Calculated properties

## orthorhombic Gd₂HgPb₃ in Cmmm
r²SCAN results
average volume of gadolinium atoms by Bader partitioning: 20.4 Å³
average volume of mercury atoms by Bader partitioning: 28.2 Å³
average volume of lead atoms by Bader partitioning: 32.3 Å³

## rhombohedral CaLa₂Co₉ in R3̄m
r²SCAN results
average volume of calcium atoms by Bader partitioning: 12.5 Å³
average volume of lanthanum atoms by Bader partitioning: 20.1 Å³
average volume of cobalt atoms by Bader partitioning: 14.8 Å³

## CaLaMg2Ni in P4/mmm
r²SCAN results
average volume of calcium atoms by Bader partitioning: 21.1 Å³
average volume of lanthanum atoms by Bader partitioning: 30.7 Å³
average volume of magnesium atoms by Bader partitioning: 19.4 Å³
average volume of nickel atoms by Bader partitioning: 46.4 Å³

## orthorhombic Na₂ErWO₄(PO₄) in Ibca
r²SCAN results
average volume of sodium atoms by Bader partitioning: 9.8 Å³
average volume of erbium atoms by Bader partitioning: 11.9 Å³
average volume of tungsten atoms by Bader partitioning: 11.7 Å³
average volume of phosphorus atoms by Bader partitioning: 2.7 Å³
average volume of oxygen atoms by Bader partitioning: 17.1 Å³

## hexagonal Ti₄GaSiC₂ in P6̄m2
r²SCAN results
average volume of titanium atoms by Bader partitioning: 9.4 Å³
average volume of gallium atoms by Bader partitioning: 21.8 Å³
average volume of silicon atoms by Bader partitioning: 20.8 Å³
average volume of carbon atoms by Bader partitioning: 12.9 Å³

## hexagonal MnRuP in P6̄2m
r²SCAN results
average volume of manganese atoms by Bader partitioning: 10.2 Å³
average volume of ruthenium atoms by Bader partitioning: 15.2 Å³
average volume of phosphorus atoms by Bader partitioning: 14.7 Å³

## tetragonal YRu₂Ga₂ in I4/mmm
r²SCAN results
average volume of yttrium atoms by Bader partitioning: 15.3 Å³
average volume of ruthenium atoms by Bader partitioning: 20.9 Å³
average volume of gallium atoms by Bader partitioning: 15.6 Å³

## Li2NH in Pnma
r²SCAN results
average volume of lithium atoms by Bader partitioning: 3.2 Å³
average volume of nitrogen atoms by Bader partitioning: 21.0 Å³
average volume of hydrogen atoms by Bader partitioning: 4.5 Å³

## orthorhombic Ca₃Au₇Sn₄ in Imm2
r²SCAN results
average volume of calcium atoms by Bader partitioning: 14.4 Å³
average volume of gold atoms by Bader partitioning: 25.0 Å³
average volume of tin atoms by Bader partitioning: 24.2 Å³

## monoclinic Na₃YPu₂Te₆ in C2/m
r2SCAN+rVV10 results
average volume of sodium atoms by Bader partitioning: 10.2 Å³
average volume of yttrium atoms by Bader partitioning: 16.5 Å³
average volume of plutonium atoms by Bader partitioning: 23.2 Å³
average volume of tellurium atoms by Bader partitioning: 48.5 Å³

## cubic LaMgCuGa in F4̄3m
r²SCAN results
average volume of lanthanum atoms by Bader partitioning: 22.6 Å³
average volume of magnesium atoms by Bader partitioning: 7.6 Å³
average volume of copper atoms by Bader partitioning: 25.1 Å³
average volume of gallium atoms by Bader partitioning: 30.3 Å³

## monoclinic Tl₆SI₂Cl₂ in C2/m
r2SCAN+rVV10 results
average volume of thallium atoms by Bader partitioning: 31.6 Å³
average volume of sulfur atoms by Bader partitioning: 29.1 Å³
average volume of iodine atoms by Bader partitioning: 45.2 Å³
average volume of chlorine atoms by Bader partitioning: 29.2 Å³

## orthorhombic Zr₄Sn in Imma
r²SCAN results
average volume of zirconium atoms by Bader partitioning: 20.5 Å³
average volume of tin atoms by Bader partitioning: 29.7 Å³

## orthorhombic BiPdTe in Pmn2₁
r2SCAN+rVV10 results
average volume of bismuth atoms by Bader partitioning: 27.6 Å³
average volume of palladium atoms by Bader partitioning: 19.9 Å³
average volume of tellurium atoms by Bader partitioning: 30.2 Å³

## tetragonal BaAl₂Te₄ in I422
r2SCAN+rVV10 results
average volume of barium atoms by Bader partitioning: 29.4 Å³
average volume of aluminum atoms by Bader partitioning: 8.1 Å³
average volume of tellurium atoms by Bader partitioning: 48.9 Å³

## orthorhombic CaCu₂AlSi in Imm2
r²SCAN results
average volume of calcium atoms by Bader partitioning: 13.3 Å³
average volume of copper atoms by Bader partitioning: 18.6 Å³
average volume of aluminum atoms by Bader partitioning: 9.8 Å³
average volume of silicon atoms by Bader partitioning: 24.3 Å³

## orthorhombic Ni₃As in Cmcm
r²SCAN results
average volume of nickel atoms by Bader partitioning: 10.8 Å³
average volume of arsenic atoms by Bader partitioning: 15.1 Å³

## monoclinic Ba₆Ag₃Au in P2₁/m
r²SCAN results
average volume of barium atoms by Bader partitioning: 41.1 Å³
average volume of silver atoms by Bader partitioning: 45.3 Å³
average volume of gold atoms by Bader partitioning: 44.6 Å³

## tetragonal ordered Zr₀.₅Ti₀.₅Pd₃ in P4/mmm
r²SCAN results
average volume of zirconium atoms by Bader partitioning: 12.3 Å³
average volume of titanium atoms by Bader partitioning: 9.8 Å³
average volume of palladium atoms by Bader partitioning: 16.8 Å³

## orthorhombic KMnIn₂Cl₅ in Cmc2₁
r2SCAN+U+rVV10 results
average volume of potassium atoms by Bader partitioning: 20.4 Å³
average volume of manganese atoms by Bader partitioning: 12.9 Å³
average volume of indium atoms by Bader partitioning: 29.9 Å³
average volume of chlorine atoms by Bader partitioning: 31.4 Å³

## hexagonal TaV₂B₆ in P6/mmm
r²SCAN results
average volume of tantalum atoms by Bader partitioning: 10.8 Å³
average volume of vanadium atoms by Bader partitioning: 8.3 Å³
average volume of boron atoms by Bader partitioning: 7.9 Å³

## monoclinic ZnSbN in Cm
r2SCAN+rVV10 results
average volume of zinc atoms by Bader partitioning: 15.7 Å³
average volume of antimony atoms by Bader partitioning: 36.0 Å³
average volume of nitrogen atoms by Bader partitioning: 18.3 Å³

## rhombohedral Zr₂Rh₃In₂ in R3̄m
r²SCAN results
average volume of zirconium atoms by Bader partitioning: 13.7 Å³
average volume of rhodium atoms by Bader partitioning: 21.0 Å³
average volume of indium atoms by Bader partitioning: 20.7 Å³

## tetragonal Ca₂Ni₃PtGe₄ in P4̄m2
r²SCAN results
average volume of calcium atoms by Bader partitioning: 12.9 Å³
average volume of nickel atoms by Bader partitioning: 15.1 Å³
average volume of platinum atoms by Bader partitioning: 22.8 Å³
average volume of germanium atoms by Bader partitioning: 18.1 Å³